Os3(CO)9Se2 in the solid state, molecular crystal, space group P-1, 2 formula units per primitive cell
functional: rev-vdW-DF2
remark: this method missed its lab check on differences between like compounds
zero-point energy change on sublimation: -3.2 kJ mol⁻¹

BNH3F3 in the solid state, molecular crystal, space group Pbca, 8 formula units per primitive cell
functional: rev-vdW-DF2
remark: this method missed its lab check on differences between like compounds
zero-point energy change on sublimation: -5.6 kJ mol⁻¹